Compound & Symmetry & Case & Functional & Remark & Result \\
\hline
ordered Ge0.25Si0.75 & #156 & +1.2% isotropic strain within the (0001) plane & PET-OMat-S (machine-learned potential) & - & elastic strain energy 3.511 meV per atom; average in-plane stress (tensile positive) 2.193 GPa \\
Ti3Ni3Al2 & #6 & +1% isotropic strain within the (001) plane & MEAM (force field) & - & elastic strain energy 1.953 meV per atom; average in-plane stress (tensile positive) 2.248 GPa \\
Au2CuIn & #123 & +1% isotropic strain within the (001) plane & PET-MAD-S 1.6 (machine-learned potential) & - & elastic strain energy 0.453 meV per atom; average in-plane stress (tensile positive) 0.439 GPa \\
SiC & #25 & +2.4% isotropic strain within the (010) plane & r2SCAN meta-GGA & doubtful & elastic strain energy 13.16 meV per atom \\
LaScAl2O6 & #44 & uniaxial [001] strain of +1% & PET-OMat-S (machine-learned potential) & - & elastic strain energy 1.018 meV per atom; uniaxial normal stress (compression negative) 3.074 GPa \\
cubic WO3 & - & -3% biaxial (110) strain at constant perpendicular cell length & DFT-LDA & - & elastic strain energy 49.27 meV per atom; average in-plane stress (tensile positive) -21.16 GPa \\
ordered InGa0.5Al0.5O3 & #8 & -2% isotropic strain within the (001) plane & GGA-PBEsol & - & elastic strain energy 6.945 meV per atom; average in-plane stress (tensile positive) -4.472 GPa \\
HgZnSe2 & P3m1 & -0.8% biaxial strain in the (0001) plane & r2SCAN meta-GGA & - & elastic strain energy 0.943 meV per atom; average in-plane stress (tensile positive) -0.717 GPa \\